Simulation summary

crystal & symmetry & system & method & remark & result \\
\hline
beta-Ga2O3 & - & Ti_Ga center, charge 0, spin 1/2, on the Ga site with 6 O at a mean 2.00 Å, about Cs symmetry, nucleus: Ga with 4 O at 1.82 to 1.86 Å, 3.32 Å from the atom with the most spin, mean of 2 alike & DFT-HSE06 & - & nuclear quadrupole coupling constant (NQCC) of gallium-69 14.7 MHz; EFG asymmetry parameter η 0.89; Voronoi spin population of the atom 0.003 electrons; atomic s spin population ρ_s (PAW sphere) 0.002 electrons; net p-electron spin within the atom's projector augmented-wave sphere 0.002 electrons \\
reaction Co(EtCp)2* → Co(cyclo[C(CHCH3)CHCHCHCH])(EtCp)* + H* on Si-terminated CoSi2(111) precovered with 4.7 I per nm² & - & periodic surface cell of 1.49 square nanometres & optB88-vdW//rev-vdW-DF2 & the same calculation in rev-vdW-DF2 missed its lab check on clean surfaces' barriers; includes a transfer of charge that depends on the cell, and is probably overstated & intrinsic activation energy of the surface step, from the adsorbed reactant 1.20 eV \\
gaseous Nb(NEt2)2 & - & name: bis(diethylamido)niobium & binary-encounter-Bethe (BEB) theory on G0W0 levels//ωB97X-D3(BJ) & not checked against measurements & 8 eV total electron ionisation (EI) cross-section 1.15 Å²; 10 eV total electron ionisation (EI) cross-section 2.86 Å²; 12 eV total electron ionisation (EI) cross-section 4.66 Å²; 15 eV total electron ionisation (EI) cross-section 8.65 Å²; 20 eV total electron ionisation (EI) cross-section 16.5 Å²; 30 eV total electron ionisation (EI) cross-section 27.3 Å² \\
bare bixbyite Y2O3(111) & - & O atom (in CH3O; bonded to C, and to 2 Y of the surface) of reacted MeOH (split into CH3O (on Y) and H (on O)), coverage 0.52 per nm² & PBEsol ΔSCF on r2SCAN+rVV10 geometries & its lab check passed, but had no case like this; other products may be lower & O 1s binding energy (referenced to the vacuum level of the adsorbate-free surface, calibrated to one measured line) 535.73 eV; E_B(O 1s) − E_B(substrate O 1s) 1.68 eV \\
the reaction Ni(CH2CHCH2)(Cp)* → Ni(Cp)* + CH2CHCH2* on Ni/Si-terminated NiSi(111) precovered with 2.6 N(CH3)2 per nm² & - & 1.16 nm² cell & optB88-vdW//rev-vdW-DF2 & the same calculation in rev-vdW-DF2 missed its lab check on clean surfaces' barriers; the layer rearranges into a higher form than its reference, and a lower one may exist; the barrier may be too high, as the path starts above the reactants' lowest state & intrinsic activation energy of the surface step, from the adsorbed reactant 0.86 eV \\
clean Mo(110) & - & band of the In-C stretch of CH3 bonded to In (one mode per cell) at the reacting site after the step InMe3 → InMe2* + Me*, slab model with a cell area of 1.1 nm² & DFT-PBEsol & such values missed their lab check in r2SCAN+rVV10; the product may have lower forms & ν̃_harm 485 1/cm \\
ferroelectric Pca2_1 ZrO2(001) film sandwiched between Mo(110) electrodes under short-circuit conditions & - & 8 cation planes thick, bcc Mo strained to fit the film, abrupt single-domain model, polarization counted from cubic fluorite, with 1 O removed for each outermost cation at its top interface & PBEsol on r2SCAN+rVV10 geometries & not checked against measurements & interface-averaged electron Schottky barrier in the up-polarized state minus that in the down-polarized state -0.37 eV \\
C interstitial near the nitrided SiO2/4H-SiC interface on the polar faces & - & 1.8 Å into the amorphous SiO2 from interface 1, the Si face, (0001), of 4H-SiC against nitrided SiO2, bonded to 1 C + 1 H at charge +2, bonded to 1 C + 2 Si at charge -2 & DFT-HSE06 & one site in one model; one charge is only metastable; the defect moves or rebonds away from this site; this method missed its lab check; includes rebonding & vertical (-1 → 0) level relative to the valence band maximum of 4H-SiC 1.17 eV; structural relaxation energy after vertical charging, q = -1 to q = 0 2.06 eV; mass-weighted displacement ΔQ between charge states 0 and -1 19.4 amu^½ Å \\
In_3/TaC(100) (clean surface) & - & lowest total energy among the structures sampled, no cluster-surface reaction & DFT-PBEsol & the same calculation in r2SCAN+rVV10 missed its lab check & energy gain per atom on clustering of isolated adatoms (positive if clustering is favourable) 0.29 eV; detachment energy of one atom to an isolated adatom 0.34 eV; average energy per atom needed to remove all atoms of the cluster from the surface to vacuum as free atoms 2.77 eV \\
GaN(10-10) with every top-layer Ga capped by one NH2 group and every top-layer N capped by one H & - & recoil ejection of Ga(NH2) from the surface, surface-normal impulse toward the vacuum on all of Ga(NH2), linked to the slab by 3 Ga–N bonds, its Ga located 2.47 Å below the uppermost atom, 0.99 nm² cell at 0 K & DFT-r2SCAN & not checked against measurements & neutral Ga(NH2) removal energy at frozen geometry 7.41 eV \\
bare RuAl(110) surface & - & ordered monolayer of the thiol C6HF5S (R-SH → RS* + ½ H2, R = pentafluorophenyl), molecules packed at 3.99 per nm², 2 to a cell & BEEF-vdW on rev-vdW-DF2 geometries & not checked against measurements; r2SCAN+rVV10's magnetism here may be an artefact & bare-substrate work function 4.92 eV \\
fluorinated wurtzite ZnO(10-10) with 11.9 F per nm² & - & etch step HF(g) → F (on 3 Zn) + H (on 1 O), with the surface's O-Zn parted (HF splitting its H-F bond, starting over Zn and O), lateral cell size: 1.34 nm² & r2SCAN+rVV10 & the saddle covers only a later part of the step; the surface is metastable, as it has a lower form & change in outward dipole moment per cell from the initial surface to the transition state -0.07 e Å \\
reaction MoBr4* + Si* → MoBr3* + SiBr* on Si-terminated Mo3Si(110) precovered with 8.9 Si per nm² & - & periodic surface cell of 1.35 square nanometres & rev-vdW-DF2 & this method missed its lab check on clean surfaces' barriers; only an estimate, as no saddle converged & change in apparent activation energy relative to the clean surface, both measured from the gas phase 1.63 eV \\
amorphous multicomponent oxide with In, Ga and Zn cations in a mole ratio of 2:3:1 & - & Ga atom (bonded to 5 O; 3.92 Å from the defect) at interstitial H (charge +1; as a hydroxyl; nearest metals Ga at 2.4 Å, Ga at 2.5 Å, Ga at 2.6 Å, In at 2.8 Å and Zn at 2.8 Å) & DFT-r2SCAN & such values missed their lab check; a learned potential made the glass & ⁷¹Ga QCC (C_Q) -23.0 MHz; EFG asymmetry parameter η 0.50 \\
amorphous InGaZnO4 cooled from the melt at 3 K/ps & - & Ga atom (bonded to 4 O; 3.95 Å from the defect) at an O vacancy holding one H (charge +1; as H on metal; the missing O was bonded to 1 In, 1 Ga and 1 Zn; nearest metals Zn at 1.8 Å, In at 2.0 Å, Ga at 2.5 Å, Ga at 3.3 Å and In at 3.7 Å) & DFT-r2SCAN & not checked against measurements; a learned potential made the glass; without the cell's charged background, about 0.2 eV higher per unit of positive charge; with the core hole its sign may differ & initial-state Ga 1s core-level binding energy shift relative to the Ga average in the defect-free film 0.29 eV; initial-state chemical shift of the Ga 1s XPS binding energy from the same atom's defect-free value -0.03 eV \\
tetragonal Al2 Cu1 & I4/mcm & free-standing (101) nanofilm (thickness 1.12 nm), atomic layers: 18, termination: Al on Cu (both surfaces), as-cut outer layer spacing: 0.34 Å, adsorbate: O (ordered, top surface), coverage: 4.3 atoms/nm², temperature: 300 K, current direction: [1-1-1] & RPBE on rescaled r2SCAN geometries & not checked against measurements & ballistic conductance per unit width at E − E_F = -0.2 eV 7.01 G₀/nm; ballistic conductance per unit width at E − E_F = -0.1 eV 6.83 G₀/nm; ballistic conductance per unit width at E − E_F = +0.1 eV 6.78 G₀/nm; ballistic conductance per unit width at E − E_F = +0.2 eV 6.31 G₀/nm \\
WSi2(112) surface reaction SiHCl3* → SiHCl2* + Cl* (tetragonal structure, Si-terminated slab, 14.5 at./nm² of preadsorbed Si) & - & periodic surface cell of 1.24 square nanometres & optB88-vdW//rev-vdW-DF2 & the same calculation in rev-vdW-DF2 missed its lab check on clean surfaces' barriers; the search may have missed a lower arrangement of the layer; the saddle is mainly another motion than the bond's breaking & transition-state energy relative to the gas-phase reactant -0.15 eV \\
bare (110) surface of GaAs & - & etch step *AsH2 + *AsH → *As + AsH3(g) (AsH3 forming from AsH2 and a neighbouring AsH; once the site has reacted with 3 HCl), lateral cell size: 1.35 nm² & HSE06-D3(BJ)//r2SCAN+rVV10 & not checked against measurements; the initial surface may have a lower form & ΔE‡ 1.74 eV \\
CH3 adsorbed on the Ru(0001) surface precovered with 5.9 × 10^14 CO/cm² & - & periodic surface cell of 1.02 square nanometres & RPBE//rev-vdW-DF2 & the same calculation in rev-vdW-DF2 missed its lab check on clean surfaces & surface binding energy of the adsorbate, E_b (negative if bound) -1.67 eV; change in adsorbate binding energy from the clean surface (positive = weakened, negative = strengthened) 0.11 eV \\
In-Ga-O in the amorphous phase (In:Ga at. ratio 3:1) & - & In atom (bonded to 5 O; to 6 O without the defect; 2.59 Å from the defect) at an O vacancy with one H 3.6 Å away (charge -1; as H on metal; the missing O was bonded to 3 In and 1 Ga; the metals nearest to the vacant site are Ga at 1.3 Å, In at 1.7 Å, In at 2.6 Å, In at 2.6 Å and In at 3.7 Å) & DFT-r2SCAN & such values missed their lab check, which had only other elements; a learned potential made the glass; metals trap two of the electrons, and in HSE06 such forms are almost never as stable as charge +1 & ¹¹⁵In nuclear quadrupole coupling constant (C_Q) -149 MHz; EFG asymmetry parameter η 0.85 \\
α-quartz SiO2 & - & S_O-O_i, charge -1, spin 1/2, about C1 symmetry, nucleus: S with 1 Si at 2.09 Å and 1 O at 2.40 Å, part of the defect and with the most spin & PBEsol on HSE06 geometries & this charge is never the stable one & ³³S NQCC -34.4 MHz; Voronoi spin population of the atom 0.692 electrons \\
wurtzite AlN & - & Ga_Al-Va_N, overall spin moment 0 μB when the defect charge is +3, 1 μB when it is +2 & DFT-HSE06 & such values missed their lab check & structural relaxation energy of the q = +3 state from the atomic positions of the q = +2 state 1.07 eV; Huang-Rhys parameter for charge state +3, from the relaxed geometry of charge state +2 32; effective phonon energy at charge +3, +3/+2 configuration coordinate 29 meV; structural relaxation energy of the q = +2 state from the atomic positions of the q = +3 state 1.19 eV; Huang-Rhys parameter for charge state +2, from the relaxed geometry of charge state +3 33; effective phonon energy at charge +2, +3/+2 configuration coordinate 32 meV \\
clean Re(0001) & - & ordered monolayer of the phosphonic acid C4H11O3P (R-PO(OH)2 → RPO3H* + ½ H2, R = butyl) & r2SCAN+rVV10 on rev-vdW-DF2 geometries & not checked against measurements; a small difference, which magnifies errors & differential reaction energy per molecule from 3.81 to 4.36 molecules/nm² (negative = favorable) -3.1 eV; differential reaction energy per molecule from 4.36 to 5.08 molecules/nm² (negative = favorable) -3.3 eV \\
CH3CH2OH* → CH3CH2O* + H* on Rh(111) at an hfac precoverage of 1.3 nm⁻² & - & 1.57 nm² cell, hfac: hexafluoroacetylacetonate & RPBE//rev-vdW-DF2 & not checked against measurements & energy of reaction with all species adsorbed separately 0.08 eV \\
Hf1 O4 Zr1 & Pc & W_Hf-Va_Hf, polar orthorhombic phase, Hf and Zr in alternate (001) planes, charge -1, spin 1/2, about C1 symmetry, nucleus: O with 2 Zr at 2.15 to 2.28 Å, 2 Hf at 2.17 to 2.25 Å and 1 O at 2.23 Å, 2.23 Å from the atom with the most spin & r2SCAN on HSE06 geometries & this charge is never the stable one & ¹⁷O quadrupole coupling constant -2.18 MHz; Voronoi spin population of the atom 0.165 electrons \\
aqueous cleavage of the Si-O bond of Si(OH)3-OB(OH)2 (a cluster model of borosilicate glass) by HF with H3PO4 & - & 3 additional explicit water molecules, 1 M preassociated etchant, associative pathway & PBE0-D3(BJ)/SMD//B3LYP-D4 & this method missed its lab check & largest free energy barrier at 25 °C measured from the reactants or any preceding minimum 63.7 kJ mol⁻¹; log10 k (Eyring, per bond, k in s⁻¹, 25 °C, 1 M preassociated etchant) 1.6 \\
Ga-Zn-O in the amorphous phase (Ga:Zn at. ratio 2:1) & - & O atom (of a hydroxyl; neighbours Ga at 1.88 Å (which has 4 O), Ga at 1.88 Å (4 O); H at 1.015 Å; 1.01 Å from the defect) at interstitial H (charge +1; as a hydroxyl; nearest metals Ga at 2.4 Å, Ga at 2.6 Å, Zn at 2.6 Å, Ga at 2.6 Å and Zn at 3.2 Å) & DFT-r2SCAN & not checked against measurements; a learned potential made the glass; without the cell's charged background, about 0.2 eV higher per unit of positive charge; with the core hole its sign may differ & initial-state O 1s core-level binding energy shift relative to the O average in the defect-free film 0.84 eV; initial-state chemical shift of the O 1s XPS binding energy from the same atom's defect-free value 1.09 eV \\
adsorbed Mn cluster of size n = 4 on an isolated MoS2 monolayer with a 1/16 fraction of S vacancies in its top S plane & - & unreacted with the surface & DFT-PBEsol & the same calculation in r2SCAN+rVV10 missed its lab check; its magnetic state differs between methods; the flat form isn't level & total energy difference, heaped or upright configuration minus flat-lying configuration -0.53 eV \\
adsorbed Co(CH3N(CH3)CH2CHN(CH3)CH3)Cl2 on the (0001) surface of cobalt & - & - & RPBE//rev-vdW-DF2 & the same calculation in rev-vdW-DF2 missed its lab check; some starts fell apart, so it may be short-lived & formation energy E_f with respect to solid cobalt and gaseous CH4, NH3, HCl and H2 7.81 eV \\
vapor-phase GeH2 insertion into a bond of AlCl3 producing Al(GeH2Cl)Cl2 & - & - & transition-state theory with Eckart tunneling on CCSD(T)//ωB97X-D3(BJ) & the same calculation in ωB97M-V missed its lab check on rates; in ωB97M-V at 300 °C it's limited by collisions, so only an upper bound; overstated, as the saddle lies below the reactants; may be far slower at low pressure; its basis overbinds saddles with such heavy atoms, so the barrier is probably too low & log10 of the high-pressure-limit rate constant (cm³ molecule⁻¹ s⁻¹) at 100 °C -9.5; log10 of the high-pressure-limit rate constant (cm³ molecule⁻¹ s⁻¹) at 200 °C -9.4; log10 of the high-pressure-limit rate constant (cm³ molecule⁻¹ s⁻¹) at 300 °C -9.4; log10 of the high-pressure-limit rate constant (cm³ molecule⁻¹ s⁻¹) at 400 °C -9.4 \\
In-Ga-O in the amorphous phase (In:Ga at. ratio 1:2) & - & In atom (bonded to 6 O; to 5 O without the defect; 2.77 Å from the defect) at an O vacancy (charge +2; the missing O was bonded to 2 Ga; nearest metals Ga at 1.9 Å, Ga at 2.7 Å, Ga at 2.8 Å, In at 2.8 Å and Ga at 3.1 Å) & HSE06 on r2SCAN geometries & such values missed their lab check, which had only other elements; a learned potential made the glass & ¹¹⁵In nuclear quadrupole coupling constant (C_Q) 124 MHz \\
gaseous Y(NH2)(NMe2)2⁻ & - & doublet, anion of: amidobis(dimethylamido)yttrium & ωB97X-D3(BJ) & - & Hirshfeld charge q(Y) 0.20 e; Hirshfeld charge of the amido ligand -0.37 e; Hirshfeld fragment charge of each dimethylamide ligand -0.41 e; unpaired spin population on yttrium from Hirshfeld analysis 0.87; Hirshfeld ρ_spin(NH2) 0.03; spin population on each dimethylamido group from Hirshfeld partitioning 0.05 \\